Simulation summary

Within ωB97X-D3(BJ), the transition state of the gas-phase ligand exchange Al(C2H5)2Cl + Zn(C2H5)2 → Al(C2H5)3 + Zn(C2H5)Cl (singlet path) is found to have a Al-Cl distance (breaking bond) of 2.11 Å, a Al-Cl Mayer bond order (breaking bond) of 1.12, a Zn-C distance (breaking bond) of 1.96 Å, a Zn-C Mayer bond order (breaking bond) of 0.96, a Al-C distance (forming bond) of 3.76 Å and a Al-C Mayer bond order (forming bond) of 0.00. Within ωB97X-D3(BJ), the reactant complex of the gas-phase ligand exchange IrCl3 + AlH(CH3)2 → IrHCl2 + Al(CH3)2Cl (triplet) is found to have a Al-Cl distance (bond that the reaction forms) of 2.28 Å and a Al-Cl Mayer bond order (bond that the reaction forms) of 0.71. Within ωB97X-D3(BJ), the association complex formed by WH2(O)Cl2 and AlH3 in the gas phase before they exchange ligands to yield WH3(O)Cl and AlH2Cl (spin singlet) is found to have a Al-Cl distance (bond that the reaction forms) of 4.20 Å and a Al-Cl Mayer bond order (bond that the reaction forms) of 0.00.